[r2SCAN+rVV10] orthorhombic Cr1 F2 Mn1 O2 in Cmmm, orthorhombic: magnetic moment = 1.17 μB/atom
[PBEsol] tetragonal Fe-Co compound Fe4Co3 in I4/mmm, tetragonal: magnetic moment = 2.26 μB/atom
[PBEsol] hexagonal Cr-Rh compound CrRh2 in P63/mmc, hexagonal, (10-10) slab, 4.6 Å thick film (remark: doubtful): magnetic moment = 0.16 μB/atom
[PBEsol] tetragonal barium iron selenide (BaFe2Se4) in I4/m, tetragonal, (100) slab, 3.8 Å thick film: magnetic moment = 0.80 μB/atom
[PBEsol] Ni8P in I4/mmm, (100) surface, 10.9 Å film: magnetic moment = 0.34 μB/atom
[r²SCAN] tetragonal Pt-Ni compound PtNi3 in I4/mmm, tetragonal, (100) slab, 9.0 Å thick film: magnetic moment = 0.73 μB/atom
[r²SCAN] cubic Li-Nb-Fe-Sn compound LiNbFeSn in F-43m, cubic, (110) slab, 8.6 Å thick film: magnetic moment = 0.25 μB/atom
[HSE06] hexagonal Ru-Co-Ni compound Ru2CoNi in P-6m2, hexagonal, (11-20) slab, 6.5 Å thick film: magnetic moment = 1.57 μB/atom
[r²SCAN] V2IrTe6 in C2/m, (100) surface, 9.6 Å film: magnetic moment = 0.39 μB/atom
[HSE06] trigonal Sr-Ni compound Sr2Ni3 in P-3m1, trigonal, (10-10) slab, 3.5 Å thick film: magnetic moment = 0.55 μB/atom
[PBEsol] cubic cobalt platinum silicide (CoPtSi) in F-43m, cubic, (110) slab, 3.9 Å thick film: magnetic moment = 0.41 μB/atom
[LDA] monoclinic trivanadium tetrasulfide in C2/m, monoclinic: magnetic moment = 0.27 μB/atom
[MGGAC] orthorhombic Mn-Pt compound MnPt5 in Cmmm, orthorhombic: magnetic moment = 0.91 μB/atom
[optPBE-vdW] hexagonal Co3 Ge2 Ru3 Si1 in P-62m, hexagonal: magnetic moment = 0.62 μB/atom
[r²SCAN] hexagonal chromium rhodium arsenide (CrRhAs) in P-62m, hexagonal (remark: not the ground state): magnetic moment = 1.30 μB/atom
[PBEsol] orthorhombic cobalt nickel boride (CoNi2B) in Cmcm, orthorhombic: magnetic moment = 0.33 μB/atom